First-principles data

[HISS] cubic LiMgIrSn [No. 216]: computed band gap = 0.0 eV
[GW (G0W0 from PBE)] NaCl-type MgSe, +1.8% shear strain between [110] and [001]: computed band gap = 2.9 eV; vs experimental value: unstrained MgSe (zincblende, F-43m): band gap = 4.0 eV
[DFT (r2SCAN)] trigonal SnB2O3Br2 [No. 157]: computed band gap = 0.7 eV
[HSE12s] orthorhombic Ga3In2P4Sb [No. 44]: computed band gap = 0.8 eV
[PBEsol0] orthorhombic Cd2HgZnSe4 [No. 38]: computed band gap = 1.6 eV
[rSCAN] tetragonal MgBe2ZnS4 [No. 111], +2% biaxial strain in the (001) plane, other dimensions held: computed band gap = 3.7 eV
[GW (G0W0 from PBEsol)] triclinic Ba2TlInBr5Cl [No. 1], on the lattice of Sr2TlInBr5Cl: computed band gap = 4.8 eV
[hybrid DFT (HSE06)] Mg2Nb2O7 [C2/m]: computed band gap = 5.0 eV
[hybrid DFT (HSE06)] tetragonal Rh5Ag [No. 123], at 4 GPa: computed band gap = 0.0 eV
[hybrid DFT (HSE06)] orthorhombic LuAlTa2O8 [No. 44], on the lattice of ScAlTa2O8: computed band gap = 4.5 eV
[hybrid DFT (HSE06)] stannite Cu2CdSnSe4, +3% uniaxial strain along [001]: computed band gap = 0.7 eV; vs experimental value: unstrained Cu2CdSnSe4 (I-42m): band gap = 0.9 eV
[optB88-vdW] rhombohedral W3Mo3SnGe [No. 146]: computed band gap = 0.0 eV